## BN (F-43m), B self-interstitial (B_i), charge 0, spin 1/2, about C2v symmetry, nucleus: B with 4 N at 1.54 to 1.58 Å, 2.43 Å from the atom with the most spin, mean of 2 alike
DD-PBE0 on HSE06 geometries results
isotropic ¹¹B hyperfine coupling a: 3.54 MHz
axial ¹¹B hyperfine coupling b (A∥ = a + 2b): 1.06 MHz
quadrupole coupling eQVzz/h of ¹¹B: -0.25 MHz
net spin on the atom (in its Voronoi cell): 0.001 electrons